Calculated properties

DFT-PBE gives a (110) slab of BeFeNi$_{2}$ in P4/mmm, tetragonal (film 7.2 angstroms in thickness) a surface energy per unit area of 2.41 J/m².

MACE-MPA-0 (machine-learned potential) gives a (100) slab of MnP-type palladium monogermanide in Pnma, orthorhombic (film 11.7 angstroms in thickness) a surface energy per unit area of 1.27 J/m².

DFT (LDA) gives a (010) slab of GeMoSi$_{3}$W in Amm2, orthorhombic (film 9.1 angstroms in thickness) (remark: doubtful: it includes the strain energy of another functional's geometry) a surface energy per unit area of 2.39 J/m².

DFT-PBE predicts that a (100) slab of scandium phosphate (ScPO$_{4}$) in I$\bar{4}$, tetragonal (film 14.3 angstroms in thickness) has a surface energy per unit area of 0.84 J/m².

DFT-PBE predicts that the (11-20) surface of MnTe in P63/mmc (6.3 Å film) (remark: not the ground state) has a surface energy per unit area of 0.46 J/m².

rigid-ion Morse (force field) predicts that the (110) surface of SnGeO4 in I41md (9.2 Å film) has a surface energy per unit area of 1.96 J/m².

DFT (LDA) predicts that a (11$\bar{2}$0) slab of Al$_{2}$InSb$_{3}$ in P3m1, trigonal (film 9.0 angstroms in thickness) (remark: doubtful: it includes the strain energy of another functional's geometry) has a surface energy per unit area of 0.63 J/m².

MACE-MPA-0 (machine-learned potential) predicts that the (11-20) surface of NiAs-type NiBi in P63/mmc (4.1 Å film) has a surface energy per unit area of 0.59 J/m².

DFT-PBEsol gives a (001) slab of STaTe in I$\bar{4}$m2, tetragonal (film 15.7 angstroms in thickness) a surface energy per unit area of 0.42 J/m².

PW91 gives the (001) surface of ZrPt in Cmcm (12.8 Å film) (remark: doubtful: it includes the strain energy of another functional's geometry) a surface energy per unit area of 1.85 J/m².

PET-OMAD-S (machine-learned potential) gives a (110) slab of GeMoSi in I4mm, tetragonal (film 4.6 angstroms in thickness) a surface energy per unit area of 1.87 J/m².

MACE-MPA-0 (machine-learned potential) predicts that a (11$\bar{2}$0) slab of AsIn$_{5}$P$_{2}$Sb$_{2}$ in R3m, rhombohedral (film 8.7 angstroms in thickness) has a surface energy per unit area of 0.39 J/m².

DFT-r2SCAN gives a (110) slab of Ge$_{2}$N$_{2}$O in Cmc2$_{1}$, orthorhombic (film 4.9 angstroms in thickness) a surface energy per unit area of 1.47 J/m².

PET-OMat-S (machine-learned potential) gives the (001) surface of Sc4InN5 in I4/m (6.8 Å film) a surface energy per unit area of 1.03 J/m².

revTPSS gives the (110) surface of BN in F-43m (7.7 Å film) a surface energy per unit area of 2.89 J/m².

DFT-PBEsol gives a (100) slab of FeGe$_{4}$Mn in I422, tetragonal (film 8.8 angstroms in thickness) a surface energy per unit area of 1.71 J/m².

LAK predicts that a (100) slab of HfO$_{4}$Sn in Cmmm, orthorhombic (film 13.5 angstroms in thickness) (remark: doubtful: it includes the strain energy of another functional's geometry) has a surface energy per unit area of 1.20 J/m².

DFT-PBEsol gives a (100) slab of NaSn$_{2}$ in Fmmm, orthorhombic (film 9.3 angstroms in thickness) a surface energy per unit area of 0.32 J/m².

DFT-PBE predicts that a (100) slab of orthorhombic nickel germanide (film 5.4 angstroms in thickness) has a surface energy per unit area of 1.54 J/m².

DFT (LDA) predicts that a (001) slab of fcc nickel (film 8.7 angstroms in thickness) (remark: doubtful: it includes the strain energy of another functional's geometry) has a surface energy per unit area of 2.87 J/m². Measurements on Ni (Fm-3m) find a mean surface energy of 2.28 J/m².

PET-OMat-S (machine-learned potential) predicts that a (001) slab of tungsten digermanide (WGe$_{2}$) in I4/mmm, tetragonal (film 8.2 angstroms in thickness) has a surface energy per unit area of 1.32 J/m².

PET-MAD-S 1.6 (machine-learned potential) gives a (110) slab of InN$_{2}$Sc in P4/mmm, tetragonal (film 11.4 angstroms in thickness) a surface energy per unit area of 1.13 J/m².

MACE-MPA-0 (machine-learned potential) predicts that a (110) slab of FeMn in Pm$\bar{3}$m, cubic (film 11.6 angstroms in thickness) has a surface energy per unit area of 2.42 J/m².

MACE-MPA-0 (machine-learned potential) gives a (010) slab of AlAs$_{4}$Ga$_{3}$ in Cm, monoclinic (film 7.9 angstroms in thickness) a surface energy per unit area of 0.53 J/m².